Computed values

- a-SiAlON (26.1 at.% Si, 11.2 at.% Al, 50.2 at.% O and 12.5 at.% N): r²SCAN with HSE06's shift (remark: a learned potential made the glass) theoretical Tauc-plot optical bandgap 5.69 eV, refractive index at 633 nm 1.596
- a-S-Si-Ga (15 at.% Si and 12 at.% Ga, balance S): r²SCAN+D3 (remark: a learned potential made the glass) formation energy -0.438 eV atom⁻¹
- a-HfLuON (28.2 at.% Hf, 12.1 at.% Lu, 29.8 at.% O and 29.8 at.% N): r²SCAN with HSE06's shift (remark: a learned potential made the glass) theoretical Tauc-plot optical bandgap 3.06 eV, refractive index at 633 nm 2.451
- amorphous zinc silicon tungsten gallium oxide (Zn<sub>0.35</sub>Si<sub>0.3</sub>W<sub>0.2</sub>Ga<sub>0.15</sub>O<sub>1.775</sub>): r²SCAN with HSE06's shift (remark: a learned potential made the glass) theoretical Tauc-plot optical bandgap 4.31 eV, refractive index at 633 nm 1.756